According to PBE0-D3(BJ)//ωB97X-D3(BJ), the gas-phase dissociation Ru(CNMe) → Ru + CNMe (CNMe: methyl isocyanide) (remark: not checked against measurements; an atom's spin-orbit lowering may be too small) has a dissociation energy at 0 K of 1.93 eV.
At the r2SCAN-D4//ωB97X-D3(BJ) level, cleavage of the Pd(PF3)2–PF3 bond in gas-phase Pd(PF3)3 (remark: not checked against measurements) shows a dissociation energy at 0 K of 1.14 eV.
At the PBE0-D3(BJ)//ωB97X-D3(BJ) level, the gas-phase dissociation Si(NH2)(OMe) → Si(OMe) + NH2 (remark: not checked against measurements) shows a dissociation energy at 0 K of 4.32 eV.
According to r2SCAN-D4//ωB97X-D3(BJ), the gas-phase dissociation GaF3(thf) → GaF3 + THF (thf: tetrahydrofuran) (remark: not checked against measurements) has a dissociation energy at 0 K of 1.46 eV.
According to B2GP-PLYP-D3(BJ)//ωB97X-D3(BJ), the gas-phase dissociation AlF3(NCMe) → AlF2(NCMe) + F (NCMe: acetonitrile) (remark: not checked against measurements) has a dissociation energy at 0 K of 7.13 eV.
According to B2GP-PLYP-D3(BJ)//ωB97X-D3(BJ), the reaction IrF(NH2)(g) → Ir(NH2)(g) + F(g) (remark: not checked against measurements; a ground state's spin is unsure; spin-contaminated) has a dissociation energy at 0 K of 4.62 eV.
According to PBE0-D3(BJ)//ωB97X-D3(BJ), AuH → Au + H (gas phase) (remark: not checked against measurements) has a dissociation energy at 0 K of 2.94 eV.
At the CCSD(T)//ωB97X-D3(BJ) level, the reaction CoHCl2(g) → CoHCl(g) + Cl(g) (remark: not checked against measurements; spin-contaminated) shows a dissociation energy at 0 K of 2.81 eV.
According to ωB97M-V//ωB97X-D3(BJ), cleavage of the GaF2–NH2 bond in gas-phase GaF2(NH2) (remark: not checked against measurements) has a dissociation energy at 0 K of 3.69 eV.
At the ωB97M-V//ωB97X-D3(BJ) level, the gas-phase dissociation SiH2(NCMe) → SiH2 + MeCN (NCMe: acetonitrile) (remark: not checked against measurements) shows a dissociation energy at 0 K of 0.84 eV.
According to B2GP-PLYP-D3(BJ)//ωB97X-D3(BJ), the gas-phase dissociation MoCp(NH2) → MoCp + NH2 (remark: not checked against measurements) has a dissociation energy at 0 K of 4.42 eV.
At the CCSD(T)//ωB97X-D3(BJ) level, the gas-phase dissociation GeMe(OH)2 → Ge(OH)2 + CH3 (remark: not checked against measurements) shows a dissociation energy at 0 K of 0.96 eV.
According to CCSD(T)//ωB97X-D3(BJ), the gas-phase dissociation TaOCl2 → TaCl2 + O (remark: not checked against measurements; a ground state's spin is unsure) has a dissociation energy at 0 K of 8.14 eV.
At the r2SCAN-D4//ωB97X-D3(BJ) level, the reaction WH2Cl4(g) → WH2Cl3(g) + Cl(g) (remark: not checked against measurements; a structure keeps a stray imaginary mode) shows a dissociation energy at 0 K of 2.91 eV.
According to ωB97M-V//ωB97X-D3(BJ), the reaction CHCl(g) → CH(g) + Cl(g) (remark: not checked against measurements; a ground state's spin is unsure) has a dissociation energy at 0 K of 4.10 eV.
At the ωB97M-V//ωB97X-D3(BJ) level, the gas-phase dissociation AlCl2(StBu) → AlCl(StBu) + Cl (remark: not checked against measurements) shows a dissociation energy at 0 K of 5.07 eV.
At the B2GP-PLYP-D3(BJ)//ωB97X-D3(BJ) level, the gas-phase dissociation CoCp(N2) → CoCp + N2 (remark: not checked against measurements) shows a dissociation energy at 0 K of 1.20 eV.
At the CCSD(T)//ωB97X-D3(BJ) level, the gas-phase dissociation AlCl2(NHMe) → AlCl2 + NHMe (remark: not checked against measurements) shows a dissociation energy at 0 K of 4.32 eV.
At the PBE0-D3(BJ)//ωB97X-D3(BJ) level, the gas-phase dissociation SiF3(NiPr2) → SiF3 + NiPr2 (remark: not checked against measurements) shows a dissociation energy at 0 K of 4.30 eV.
At the PBE0-D3(BJ)//ωB97X-D3(BJ) level, the gas-phase dissociation CaH2 → CaH + H (remark: not checked against measurements) shows a dissociation energy at 0 K of 2.37 eV.
According to B2GP-PLYP-D3(BJ)//ωB97X-D3(BJ), the gas-phase dissociation SbCl5 → SbCl4 + Cl (remark: not checked against measurements) has a dissociation energy at 0 K of 2.36 eV.
At the ωB97M-V//ωB97X-D3(BJ) level, the gas-phase dissociation TiCl3(NHtBu) → TiCl2(NHtBu) + Cl (remark: not checked against measurements) shows a dissociation energy at 0 K of 3.91 eV.
According to PBE0-D3(BJ)//ωB97X-D3(BJ), the gas-phase dissociation SiH2(nPr) → SiH(nPr) + H (remark: not checked against measurements) has a dissociation energy at 0 K of 2.94 eV.
At the CCSD(T)//ωB97X-D3(BJ) level, the gas-phase dissociation BH2(OtBu) → BH(OtBu) + H (remark: not checked against measurements) shows a dissociation energy at 0 K of 4.39 eV.